First-principles data

Calculations on interstitial H near the interface of SiO2 on Si0.5Ge0.5(001) strained to Si (5.6 Å into the amorphous SiO2 from interface 1, bonded to 1 O at charge +1, bonded to 1 Si at charge -1) with HISS (remark: one site in one model; one charge is only metastable; the same calculation in HSE06 missed its lab check) yield a thermodynamic charge-state transition energy (+1/0) from the valence band top of Si₀.₅Ge₀.₅ of 1.16 eV.
With TASK, we obtain for interstitial H near the Si₀.₅Ge₀.₅/Si(001) interface, with the Si₀.₅Ge₀.₅ pseudomorphic (d = 1.4 Å into Si from interface 1, 2-fold Si coordination for q = +1, 1-fold for q = -1) (remark: one site in one model; a metastable level in HSE06; the same calculation in HSE06 missed its lab check) a thermodynamic charge-state transition energy (+1/0) from the valence band top of Si₀.₅Ge₀.₅ of 0.30 eV.